| Compound | Space group | System | Method | Remark | Result |
|---|---|---|---|---|---|
| anatase TiO2 | I41/amd, tetragonal | zinc substitutional on titanium (ZnTi), energetically preferred configuration in each charge state | DD-r²SCAN | not checked against measurements | charge-state -2 relaxation volume, Fermi level pinned to the valence band edge 4.3 Å3; relaxation volume for q = -2, EF at the CBM 4.8 Å3; strain derivative of the defect formation energy, dE_f/dε, for biaxial tension in the (001) plane, q = -2, EF at the VBM -143 meV/%; dE^f/dε under [100] uniaxial tension, charge state -2, EF = EV -57 meV/% |
| 4H-SiC | P63mc | O on C's site next to P on C's site, in its lowest form at each charge | DD-r²SCAN | the pair may not be bound; not checked against measurements | charge-state +3 relaxation volume, Fermi level pinned to the valence band edge 11.3 Å3; relaxation volume for q = +3, EF at the CBM 12.7 Å3; strain derivative of the defect formation energy, dE_f/dε, for biaxial tension in the (001) plane, q = +3, EF at the VBM -449 meV/%; dE_f/dε for uniaxial stress ∥ [100] (ε > 0 in tension, q = +3, EF = E_VBM, min. over orientations) -198 meV/%; maximum strain derivative of the defect formation energy over orientations, uniaxial tension along [100], charge state +3, Fermi level at the VBM -143 meV/% |
| α-quartz SiO2 | - | zinc substitutional on silicon (ZnSi), energetically preferred configuration in each charge state | r²SCAN | not checked against measurements | charge-state -2 relaxation volume, Fermi level pinned to the valence band edge 11.5 Å3; relaxation volume for q = -2, EF at the CBM -18.3 Å3; strain derivative of the defect formation energy, dE_f/dε, for biaxial tension in the (001) plane, q = -2, EF at the VBM -67 meV/%; dE_f/dε for uniaxial stress ∥ [100] (ε > 0 in tension, q = -2, EF = E_VBM, min. over orientations) -40 meV/%; maximum strain derivative of the defect formation energy over orientations, uniaxial tension along [100], charge state -2, Fermi level at the VBM -3 meV/% |
| diamond (C) | - | oxygen-oxygen pair (OC–OC), energetically preferred configuration in each charge state | HSE | the spin is unsure | V_rel (q = 0) 6.0 Å3; lowest (most negative or least positive) strain derivative of the formation energy among defect orientations, (001) biaxial tension, q = 0 -441 meV/%; upper bound over defect orientations of the formation energy change per unit tensile biaxial strain in the (001) plane, defect charge 0 -42 meV/%; dE_f/dε for uniaxial stress ∥ [110] (ε > 0 in tension, q = 0, min. over orientations) -272 meV/%; strain sensitivity of the defect formation energy under [110] uniaxial tensile stress, signed maximum over orientations (q = 0) 130 meV/% |
| monoclinic ZrO2 | P21/c | Fe on Zr's site, in its lowest form at each charge | r²SCAN | not checked against measurements | charge-state -2 relaxation volume, Fermi level pinned to the valence band edge 3.1 Å3; relaxation volume for q = -2, EF at the CBM 2.8 Å3 |
| bixbyite In2O3 | Ia-3 | interstitial As, in the lowest form on its migration path | HSE | a rival form or path lies close; not checked against measurements | charge-state +3 relaxation volume, Fermi level pinned to the valence band edge 19.6 Å3; relaxation volume for q = +3, EF at the CBM 37.4 Å3 |
| ZB GaAs | - | boron-hydrogen pair (B_Ga–H_i), energetically preferred configuration in each charge state | r²SCAN | - | V_rel (q = 0) -6.5 Å3; slope of the defect formation energy versus biaxial strain in the (001) plane (tensile positive) for charge state 0 34 meV/%; dE_f/dε for uniaxial stress ∥ [110] (ε > 0 in tension, q = 0, min. over orientations) -23 meV/%; strain sensitivity of the defect formation energy under [110] uniaxial tensile stress, signed maximum over orientations (q = 0) 56 meV/% |
| beta-Si3N4 | P63/m | interstitial K, in the lowest form on its migration path | HSE | not checked against measurements | charge-state +1 relaxation volume, Fermi level pinned to the valence band edge 5.5 Å3; relaxation volume for q = +1, EF at the CBM 7.8 Å3 |
| α-GaN | - | germanium-vacancy pair (GeGa–VGa), energetically preferred configuration in each charge state | r²SCAN | not checked against measurements | V_rel (q = 0) 0.8 Å3; slope of the defect formation energy versus biaxial strain in the (001) plane (tensile positive) for charge state 0 -28 meV/%; dE_f/dε for uniaxial stress ∥ [100] (ε > 0 in tension, q = 0, min. over orientations) -27 meV/%; strain sensitivity of the defect formation energy under [100] uniaxial tensile stress, signed maximum over orientations (q = 0) 10 meV/% |
| B2 RuAl | - | hafnium substitutional on aluminum (HfAl) | RPBE | not checked against measurements | V_rel 8.0 Å3; slope of the defect formation energy versus biaxial strain in the (001) plane (tensile positive) -103 meV/%; slope of defect formation energy vs. axial tensile strain, uniaxial stress in the [100] direction -35 meV/% |
| wurtzite AlN | - | nickel substitutional on aluminum (NiAl), energetically preferred configuration in each charge state | DD-r²SCAN | not checked against measurements | charge-state -2 relaxation volume, Fermi level pinned to the valence band edge 6.0 Å3; relaxation volume for q = -2, EF at the CBM -8.1 Å3; strain derivative of the defect formation energy, dE_f/dε, for biaxial tension in the (001) plane, q = -2, EF at the VBM -336 meV/%; dE^f/dε under [100] uniaxial tension, charge state -2, EF = EV -120 meV/% |
| Ru2Al3 | I4/mmm, tetragonal | oxygen interstitial (O_i) | r²SCAN | - | Ω_rel (supercell size: 245 sites) 10.2 Å3; nearest defect atom–Al distance 1.73 Å; Q_Bader(O), defect atom -1.74 e |
| diamond cubic Si | Fd-3m | Sc on Si's site, in its lowest form at each charge | DD-r²SCAN | - | charge-state -1 relaxation volume, Fermi level pinned to the valence band edge 15.0 Å3; relaxation volume for q = -1, EF at the CBM 17.8 Å3; strain derivative of the defect formation energy, dE_f/dε, for biaxial tension in the (001) plane, q = -1, EF at the VBM -118 meV/%; dE^f/dε under [110] uniaxial tension, charge state -1, EF = EV -55 meV/% |
| HfO2 | Pca21, orthorhombic | tungsten interstitial (W_i), in the energetically most favorable arrangement on its migration route | r²SCAN | not checked against measurements | charge-state +2 relaxation volume, Fermi level pinned to the valence band edge 16.6 Å3; relaxation volume for q = +2, EF at the CBM 20.2 Å3 |
| MnP-type NiSi | - | nitrogen substitutional on silicon (NSi) | RPBE | not checked against measurements | V_rel -3.6 Å3; slope of the defect formation energy versus biaxial strain in the (001) plane (tensile positive) 89 meV/%; slope of defect formation energy vs. axial tensile strain, uniaxial stress in the [100] direction 8 meV/% |
| wurtzite ZnO | P63mc | vacancy of O next to a vacancy of Zn, in its lowest form at each charge | DD-r²SCAN | not checked against measurements | charge-state +2 relaxation volume, Fermi level pinned to the valence band edge 15.4 Å3; relaxation volume for q = +2, EF at the CBM 20.3 Å3; strain derivative of the defect formation energy, dE_f/dε, for biaxial tension in the (001) plane, q = +2, EF at the VBM -208 meV/%; dE_f/dε for uniaxial stress ∥ [100] (ε > 0 in tension, q = +2, EF = E_VBM, min. over orientations) -60 meV/%; maximum strain derivative of the defect formation energy over orientations, uniaxial tension along [100], charge state +2, Fermi level at the VBM -51 meV/% |
| beta-Ga2O3 | C2/m | interstitial S, in the lowest form on its migration path | r²SCAN | a rival form or path lies close; not checked against measurements | charge-state +2 relaxation volume, Fermi level pinned to the valence band edge 20.8 Å3; relaxation volume for q = +2, EF at the CBM 35.2 Å3 |
| hafnon (HfSiO4) | - | hydrogen-hydrogen pair (H_i–H_i), energetically preferred configuration in each charge state | r²SCAN | not checked against measurements | V_rel (q = 0) 3.4 Å3; slope of the defect formation energy versus biaxial strain in the (001) plane (tensile positive) for charge state 0 -111 meV/%; dE_f/dε (uniaxial stress ∥ [100], tensile ε > 0, q = 0) -53 meV/% |
| MgO | Fm-3m | Mn on Mg's site, in its lowest form at each charge | HSE | not checked against measurements | charge-state +2 relaxation volume, Fermi level pinned to the valence band edge 0.4 Å3; relaxation volume for q = +2, EF at the CBM 21.0 Å3 |
| cubic Y2O3 | Ia-3, cubic | oxygen vacancy (VO), energetically preferred configuration in each charge state | DD-r²SCAN | not checked against measurements | V_rel (q = 0) 1.5 Å3; lowest (most negative or least positive) strain derivative of the formation energy among defect orientations, (001) biaxial tension, q = 0 -23 meV/%; upper bound over defect orientations of the formation energy change per unit tensile biaxial strain in the (001) plane, defect charge 0 -8 meV/%; dE_f/dε for uniaxial stress ∥ [110] (ε > 0 in tension, q = 0, min. over orientations) -14 meV/%; strain sensitivity of the defect formation energy under [110] uniaxial tensile stress, signed maximum over orientations (q = 0) 3 meV/% |
| hexagonal La2O3 | P-3m1 | interstitial K, in the lowest form on its migration path | GGA-PBEsol | not checked against measurements | charge-state +1 relaxation volume, Fermi level pinned to the valence band edge 12.2 Å3; relaxation volume for q = +1, EF at the CBM 12.6 Å3 |
| Ni3Si | Pm-3m, cubic | interstitial silicon (Si_i), Si-Ni dumbbell on the Ni site, approximately along ⟨100⟩ | r²SCAN | - | Ω_rel (supercell size: 128 sites) 20.5 Å3; QTAIM charge of the Si interstitial atom 0.77 e |
| PtAl2 | Fm-3m, cubic | aluminum vacancy (VAl) | r²SCAN | - | Ω_rel (supercell size: 96 sites) -5.2 Å3 |
| L12 Al3Sc | - | phosphorus substitutional on scandium (PSc) | GGA-PBEsol | not checked against measurements | V_rel 3.8 Å3; (dE_f/dε_∥)_min over orientations, (001) biaxial strain, tension positive -74 meV/%; biaxial strain coefficient of the defect formation energy ((001) plane, tensile positive), highest value over all orientations -15 meV/%; minimum ∂E_form/∂ε over orientations, uniaxial tension along [100] with lateral relaxation -30 meV/%; maximum ∂E_form/∂ε over orientations, uniaxial tension along [100] with lateral relaxation 18 meV/% |